DFT-PBEsol run on monoclinic AlMg5Sr3Sb6 (C2/m, #12), two dopants in close proximity finished: shortest Al···Al pair distance d_min = 3.471 Å
DFT-PBEsol run on rhombohedral Ga12Al2Li21 (R-3, #148), well-separated dopants finished: shortest Al···Al pair distance d_min = 5.510 Å